Computed values

Formula, Case, Functional, Remark, Result
SiF2(CH3)(OSiH3) + HF → SiF3(CH3) + SiH3(OH) (in water), "solutes in molecular (undissociated) form, 1 M in pure water, implicit solvation only", ωB97M-V/SMD//B3LYP-D4, checked against only a few measurements; the continuum hydrates HF too weakly, reaction Gibbs energy ΔrG at 25 °C -22.4 kJ/mol; electronic energy of reaction -18.8 kJ/mol
the aqueous reaction CH3C(O)OOH + GeF2(OH)(GeH3) → CH3COOH + GeF2(OH)(OGeH3), "undissociated molecules at 1 mol/L in pure water, no explicit solvent", PBE0-D3(BJ)/SMD//B3LYP-D4, checked against only a few measurements, reaction Gibbs energy ΔrG at 25 °C -326.3 kJ/mol
H2O2 + Ge(OH)2(GeH3)(OGeH3) → Ge(OH)2(OOH)(GeH3) + GeH3(OH) (in water), "solutes in molecular (undissociated) form, 1 M in pure water, implicit solvation only", ωB97M-V/C-PCM//B3LYP-D4, checked against only a few measurements, reaction Gibbs energy ΔrG at 25 °C 9.4 kJ/mol
the aqueous reaction S(O)2(OH)(OOH) + SiH(OH)2(GeH3) → H2SO4 + SiH(OH)2(OGeH3), "undissociated molecules at 1 mol/L in pure water, no explicit solvent", ωB97M-V/SMD//B3LYP-D4, checked against only a few measurements, reaction Gibbs energy ΔrG at 25 °C -497.0 kJ/mol; electronic energy of reaction -500.3 kJ/mol